zinc-blende gallium monoarsenide (F-43m) was studied in HSE06+D3 (remark: of the electrons alone, at long wavelengths), where its refractive index (RI) equals 3.24 and its birefringence equals 0.000. As measured, it has a refractive index of 3.6 (zincblende, single crystal, n0).
Within r2SCAN with independent particles and G0W0's gap, at long wavelengths, CaWO4 (I41/a) (on the r2SCAN structure) is found to have a refractive index (RI) of 1.92 and a birefringence of 0.0395. Experiment gives it a refractive index of 1.92 (scheelite, at 589 nm, mean index) and a size of the birefringence of 0.016 (scheelite, at 589 nm, natural).
Within revPBE+D3, 8H hexagonal perovskite LiBa4Ta3O12 (remark: of the electrons alone, at long wavelengths) is found to have a refractive index (RI) of 2.16 and a birefringence of 0.0678.
Bi12GeO20 (I23) (r²SCAN-relaxed geometry) was studied in r2SCAN with independent particles and HSE06's gap, at long wavelengths, where its refractive index (RI) equals 2.32 and its birefringence equals 0.000. Experiment gives it a refractive index of 2.55 (body-centred cubic, at 510 nm, 298 K).
Within r2SCAN with independent particles and r2SCAN's gap, at long wavelengths, griceite (lithium fluoride) (r²SCAN-relaxed geometry) is found to have a refractive index (RI) of 1.41 and a birefringence of 0.000. Experimentally, it has a refractive index of 1.3832 (at 1500 nm, 296.75 K).
Within HSE06, ReO3-type scandium(III) fluoride (r²SCAN-relaxed geometry) (remark: on the structure from r²SCAN, of the electrons alone, at long wavelengths) is found to have a refractive index (RI) of 1.42 and a birefringence of 0.000. Measurements on it find a refractive index of 1.401 (at 589 nm, only one index listed).
Within LDA, tetragonal barium dioxide (I4/mmm) (remark: of the electrons alone, at long wavelengths) is found to have a refractive index (RI) of 1.93 and a birefringence of 0.0829. When it is measured, the refractive index is 1.85 (at 589 nm, greatest principal value).
Within r2SCAN+U with independent particles and HSE06's gap, at long wavelengths, Cr2O3 (R-3c) (on the r2SCAN+U structure) is found to have a refractive index (RI) of 2.26 and a birefringence of 0.0295. Experimentally, Cr2O3 (R-3c) has a refractive index of 2.551 (hexagonal, at 589 nm).
Within revPBE, 3C-carborundum (remark: of the electrons alone, at long wavelengths) is found to have a refractive index (RI) of 2.65 and a birefringence of 0.000. Experimentally, it has a refractive index of 2.63 (3C (β), at 671 nm, approximate). Experimentally, SiC (α (4H or 6H)) has a size of the birefringence of 0.043 (single crystal, at 589 nm).
chalcopyrite zinc silicon diphosphide (r2SCAN+rVV10 optimized structure) was studied in r²SCAN (remark: of the electrons alone, at long wavelengths), where its refractive index (RI) equals 3.08 and its birefringence equals 0.0149. Experiment gives it a refractive index of 3.31 (at 600 nm, in the basal plane, 300 K) and a size of the birefringence of 0.0065 (at 2066 nm, 77 K).
Within PBE, cubic barium zirconium oxide (Pm-3m) (remark: of the electrons alone, at long wavelengths) is found to have a refractive index (RI) of 2.21 and a birefringence of 0.000.
α-bismuth orthotantalate was studied in RPBE (remark: of the electrons alone, at long wavelengths), where its refractive index (RI) equals 2.36 and its birefringence equals 0.0599.